Calculated properties

Crystal; Space group; Theory; ΔH_f [eV/atom]
tetragonal GdOsSi3; I4mm, tetragonal; DFT (r2SCAN); -0.6
monoclinic ThNi2B2; C2/c, monoclinic; DFT (r2SCAN); -0.5
tetragonal K2NiH4; I4/mmm, tetragonal; DFT (r2SCAN); -0.3
monoclinic molybdenum(V) oxide; C2/c, monoclinic; r2SCAN+U; -1.9
Li2BaSrI6; Amm2; DFT (r2SCAN); -1.8
orthorhombic K3NbSe4; Cmc2_1, orthorhombic; DFT (PBE); -1.1
trigonal Tl2Cd3Te4; P-3m1, trigonal; r2SCAN+rVV10; -0.4
monoclinic Ca2TiReO6; C2/m, monoclinic; DFT (r2SCAN); -2.9